1. CuBaSiTe3 (Pc): r2SCAN+rVV10 net magnetic moment 0.00 μB per atom
2. AlCa2O3Cl (P4/nmm): HSE06 hybrid DFT computed band gap 5.67 eV
3. VTa8La7O8N16 (P1), (01-1) slab: r2SCAN meta-GGA (remark: may be polar) surface energy 1.51 J/m²
4. magnesium gold germanide (Mg5Au4Ge) (C2/m), (31-2) slab: r2SCAN meta-GGA surface energy 0.82 J/m²
5. Zn2TaN3 (Cmc21): r2SCAN meta-GGA bulk modulus 157 GPa
6. yttrium aluminum germanide (Y2AlGe3) (Pnma), (211) slab: r2SCAN meta-GGA work function 3.79 eV
7. magnesium zinc selenide (MgZnSe2) (P-4m2): r2SCAN+rVV10 hole mass in the lightest direction 0.90 mₑ, hole mass in the heaviest direction 1.02 mₑ, distance from the holes' edge to the other spin's 0.00 eV, holes' distance to the next band at their edge 0.00 eV
8. lithium tantalum niobium oxide (Li2TaNbO6) (R3): r2SCAN meta-GGA bulk modulus 125 GPa
9. ThBi intermetallic (Pm-3m): r2SCAN+rVV10 bulk modulus 76 GPa
10. scandium iron silicide (ScFeSi) (Pnma), (201) slab: r2SCAN meta-GGA work function 3.88 eV
11. LiFe6Ga6 intermetallic (Immm): r2SCAN meta-GGA density 6.98 g/cm³, energy above competing phases -16 meV/atom, cohesive energy 3.76 eV/atom, states at Fermi level 0.31 per eV per atom
12. monoclinic NaSbS2 (C2/c): r2SCAN meta-GGA (remark: no self-trapped carrier was found) hole self-trapping energy 0.00 eV